K2TeCl4I2 in I4/mmm
functional: DFT (r2SCAN)
median energy of the optical transitions: 4.930 eV

Ta2V3Mo in R-3m, neutral N_{i} defect, supercell size: 24 atoms
functional: DFT (r2SCAN)
largest shift of a host atom: 0.417 Å

WMoS3Se in P2/m, 2D sheet, 2-layer slab
functional: LAK
electron affinity: 4.29 eV

HgZnSeTe in P1, neutral V_{Zn} defect (next to 2 Se and 2 Te), 32-atom host supercell, chemical potentials taken from the elemental phases
functional: DFT (r2SCAN)
formation energy: 2.77 eV

CrRu2 in C2/m, (100) slab, 18.5 Å slab
functional: hybrid DFT (HSE06)
density of states within about 0.2 eV of the Fermi level: 0.704 states/eV per atom

SiBi4Se7 in P-3m1
functional: M11
theoretical widest gap near the Fermi level: 4.822 eV
theoretical gap between filled and empty levels: 4.822 eV

Sc3Sb2Te in P63/mmc, neutral Te vacancy, 48-atom cell, from the pure elements
functional: MACE-MPA-0 (machine-learned potential)
formation energy: 3.89 eV

UPtAl in P-62m, (10-10) slab, 17.8 Å slab
functional: DFT (PBEsol)
work function: 3.12 eV

silica in I-42d, Au_{Si} defect, 1/16 substitution
functional: TASK
net spin moment of the cell: 0.999 μB
largest spin moment on one atom: 0.245 μB

SrCaPt6Ga4 in P6/mmm
functional: r2SCAN+SOC
energy of mixing from SrPt3Ga2 and CaPt3Ga2 in the P6/mmm structure: 1.027 meV/atom

GeSi5C2 in P3m1, (11-20) slab, 5.0 Å slab
functional: DFT (PBEsol)
work function: 5.13 eV

C40 titanium disilicide
functional: DFT (PBEsol)
formation energy: -0.66 eV/atom
experiment: TiSi2 (orthorhombic, Fddd): formation enthalpy -42.9 kcal/mol